Computed values

Ac2MgNiO6 (Fm-3m), N dopant on an O site, 1 in 24 by hybrid DFT (HSE06) (remark: doubtful: the run may have ended in a false, metastable or unconverged electronic or spin state) => calculated widest DOS gap near the Fermi level EF 1.175 eV, calculated energy gap between occupied and unoccupied states 0.000 eV
AlB8Ta3 (P6/mmm) by rSCAN (remark: doubtful: the average over energy may be far from the value at the Fermi level itself, and can even change the other way) => DOS near EF (about ±0.4 eV) 0.227 states/eV per atom
Pd3Ti2 (C2/m), Ag dopant on a Ti site, 1 in 12 by DFT (PBEsol) => ΔE_sub 1.0 eV
AsCd3I3 (Pm), neutral As monovacancy, 28-atom cell, from the pure elements by MACE-MPA-0 (machine-learned potential) => defect formation energy 1.5 eV
CdGeSe4Tl2 (I-42m) by DFT (PBEsol) => cell volume per atom 26 A^3/atom
Cd6SSe2Te3 (Cm), neutral Se monovacancy (site 2 of 2), 36-atom cell, from the pure elements by hybrid DFT (HSE06) (remark: doubtful: it includes the strain energy of another functional's geometry) => defect formation energy 2.9 eV
Al6C3N2 (R-3m), Se dopant on a N site, 1 in 8 by BLYP (remark: doubtful) => total spin magnetic moment of the cell 0.125 μB, largest atomic spin magnetic moment 0.014 μB
chalcopyrite CuGaSe2 (I-42d), Nb dopant on a Ga site, 1 in 10 by DFT (r2SCAN) => a 5.613 Å, lattice parameter c 11.17 Å, mean dopant-site bond length (CN = 4) 2.532 Å, ΔV_atom/V_atom 0.836 %